First-principles data

r²SCAN+rVV10 predicts that a vacuum-separated ZrO2 (110) slab containing 8 cation planes and constructed from the cubic structure (space group Fm-3m) (each surface carrying 2 added H2O per 36 Å²) (remark: not checked against measurements; the film left that phase as it relaxed, and what it became depends on the search) has an average bond length of surface H2O bonded to 1 metal atom of 2.25 Å and a mean net Bader charge of H2O attached to 1 cation at the surface of 0.02 e.
r²SCAN+rVV10 predicts that an unsupported 6-cation-layer Hf0.5Zr0.5O2 (001) slab cleaved from the monoclinic P21/c phase (alternating Hf/Zr layers, coverage of 2 H2O per 27 Å² surface cell on each side) (remark: not checked against measurements; sensitive to the arrangement of H) has a mean bond length of H2O with 1 nearest-neighbour cation at the face of higher vacuum energy of 2.37 Å and an atoms-in-molecules (AIM) charge averaged over H2O species bonded to 1 cation on the face with the higher-lying vacuum level of 0.02 e.